Simulation summary

With r2SCAN+rVV10, we obtain for MgSb2SiTe6 in P-3 a formation energy from the elements of -0.28 eV per atom. Calculations on InAlNbTe₅ in P2₁/c with r2SCAN+rVV10 yield a formation energy from the elements of -0.47 eV per atom. With r2SCAN, we obtain for Cr₆PdGa₄ in I4/mmm a formation energy from the elements of -0.16 eV per atom. Calculations on W4Mo in I4/m with r2SCAN yield a formation energy from the elements of 0.00 eV per atom. Calculations on Ti₂V₅Al in P4/mmm with r2SCAN yield a formation energy from the elements of -0.18 eV per atom. Calculations on CrWF₆ in R32 with r2SCAN+U yield a formation energy from the elements of -2.77 eV per atom. With r2SCAN, we obtain for PaMn₂Ge₂ in I4/mmm a formation energy from the elements of -0.43 eV per atom. With r2SCAN+rVV10, we obtain for Al5BiP4 in Pca21 a formation energy from the elements of -0.53 eV per atom. Calculations on RuBi₃ in Pnma with r2SCAN+rVV10 yield a formation energy from the elements of 0.05 eV per atom. Calculations on Al2Ge in P-4m2 with r2SCAN yield a formation energy from the elements of 0.21 eV per atom. With r2SCAN+rVV10, we obtain for Mn₃SiSe₅ in P2₁/c a formation energy from the elements of -0.73 eV per atom. Calculations on Sc₃Si₄Bi₃ in P2/m with r2SCAN+rVV10 yield a formation energy from the elements of -0.47 eV per atom. Calculations on Bi2CuAlS5 in Pmm2 with r2SCAN+rVV10 yield a formation energy from the elements of -0.60 eV per atom. Calculations on TiWFe₃Be in P6₃mc with PBEsol yield a formation energy from the elements of -0.23 eV per atom. As measured, HoOCl (P4/nmm) has a formation enthalpy of -239.2 kcal/mol (298 K). Calculations on holmium oxychloride in P4/nmm with r2SCAN+rVV10 yield a formation energy from the elements of -3.56 eV per atom. With r2SCAN, we obtain for ScMoN₂ in P6₃/mmc a formation energy from the elements of -1.27 eV per atom. Calculations on Sr₂Mg₁₂Sn₇ in I4/mmm with r2SCAN yield a formation energy from the elements of -0.38 eV per atom. Calculations on KSrMnRuO₆ in F-43m with r2SCAN yield a formation energy from the elements of -1.95 eV per atom. Calculations on WSb2Se5 in P3 with r2SCAN+rVV10 yield a formation energy from the elements of -0.37 eV per atom. Calculations on LaGa3O6 in P42/nmc (no spin) with r2SCAN+U yield a formation energy from the elements of -2.54 eV per atom. With r2SCAN, we obtain for Cr₆Pt in C2/m a formation energy from the elements of 0.17 eV per atom. Calculations on Li4MgMnN4 in Pmmn with r2SCANh yield a formation energy from the elements of -0.55 eV per atom. Calculations on cubic barium stannate in Pm-3m with r2SCAN yield a formation energy from the elements of -2.46 eV per atom. With PBEsol, we obtain for CoPtSn₂ in P-3m1 a formation energy from the elements of -0.35 eV per atom. With r2SCAN, we obtain for LaYb₂N₃ in R-3m a formation energy from the elements of -1.51 eV per atom. Calculations on HfInBiSe in P-3m1 with r2SCAN+rVV10 yield a formation energy from the elements of -0.45 eV per atom. With r2SCAN, we obtain for SiP₂N₄S in P-1 a formation energy from the elements of -0.60 eV per atom. With HSE06, we obtain for K₈SrCaW₄ReO₂₀(AsO₄) in P1 a formation energy from the elements of -2.19 eV per atom. With r2SCAN, we obtain for TcAg2Zn in P4/nmm a formation energy from the elements of 0.04 eV per atom. Calculations on Na2FeRuO6 in P21/c with r2SCAN+U yield a formation energy from the elements of -1.41 eV per atom. Calculations on CHBNF₃ in Pnma with HSE06+D3 yield a formation energy from the elements of -1.60 eV per atom. Calculations on Sr₅P₂O₂ in Pnma with r2SCAN yield a formation energy from the elements of -2.01 eV per atom.